According to HSE06, the AuAg2In (100) surface (I4/mmm) (4.1 Å thin film) (remark: doubtful: it includes the strain energy of another functional's geometry) has an E_surf of 0.78 J m⁻².
At the HSE06 level, the Ba2MgSn6 (11-20) surface (P-3m1) (13.9 Å thin film) (remark: doubtful: it includes the strain energy of another functional's geometry) shows an E_surf of 0.51 J m⁻².
At the SOGGA level, the CuGeNO (010) surface (Pmc2_1) (20.2 Å thin film) (remark: doubtful: it includes the strain energy of another functional's geometry) shows an E_surf of 1.45 J m⁻².
According to r2SCAN+D4, the ordered Sb2Se0.5Te2.5 (100) surface (Imm2) (4.3 Å thin film) (remark: doubtful: it includes the strain energy of another functional's geometry) has an E_surf of 0.21 J m⁻².
According to HSE06, the AuCu (101) surface (I4_1/amd) (10.3 Å thin film) (remark: doubtful: it includes the strain energy of another functional's geometry) has an E_surf of 1.32 J m⁻².
At the HISS level, the Au3AgSn3 (0001) surface (R-3) (11.5 Å thin film) (remark: doubtful: it includes the strain energy of another functional's geometry) shows an E_surf of 0.38 J m⁻².
According to N12, the CoWP2 (11-20) surface (P6_3/mmc) (4.9 Å thin film) has an E_surf of 2.56 J m⁻².
According to HSE06, the Ti2Ni2GeSi (010) surface (Pmc2_1) (7.0 Å thin film) (remark: doubtful: it includes the strain energy of another functional's geometry) has an E_surf of 2.57 J m⁻².
According to HSE06, the Hf2NiCu3Ga2 (11-20) surface (P3m1) (8.2 Å thin film) (remark: doubtful: it includes the strain energy of another functional's geometry) has an E_surf of 1.97 J m⁻².
At the PET-OMAD-S (machine-learned potential) level, the (0001) surface of Hf6In2N (P-3m1) (5.1 Å film) shows an E_surf of 1.71 J m⁻².
According to SevenNet-l3i5 (machine-learned potential), the LuBiO4 (001) surface (P2/c) (10.8 Å thin film) (remark: doubtful) has an E_surf of 0.90 J m⁻².
At the GGA-PBEsol level, the (11-20) surface of PbSe (P63/mmc) (6.3 Å film) shows an E_surf of 0.53 J m⁻².
At the r2SCAN+rVV10 level, the V4NiGa (100) surface (Cmmm) (3.9 Å thin film) shows an E_surf of 2.66 J m⁻².
According to r²SCAN, the YScN2 (010) surface (C2/m) (5.0 Å thin film) has an E_surf of 2.81 J m⁻².
According to EAM (force field), the Co3Pt3Ni2 (100) surface (Immm) (5.4 Å thin film) has an E_surf of 2.42 J m⁻².
At the r²SCAN level, the LaCu2P2 (100) surface (P4/nmm) (4.2 Å thin film) shows an E_surf of 0.87 J m⁻².